Simulation summary

CdSnAsP in R3m, electrons; HSE06 + spin-orbit coupling; maximum S²σ/τ at room temperature for abs(S) ≥ 100 μV/K: 3.3 ×10¹⁰ W/(m K² s)
SrNi(SO4)2 in R-3; r2SCAN+U and HSE06; highest longitudinal-optic (LO) polar mode frequency: 1211 cm-1